HSE06 predicts that Ti3Ir2Ga3 (space group P-62m) (remark: without LO-TO splitting) has a highest zone-center phonon frequency of 324 cm-1.

AM05 predicts that Cu2Ag (space group P4/nmm) has a density of states within about 0.2 eV of the Fermi level of 0.305 states/eV per atom.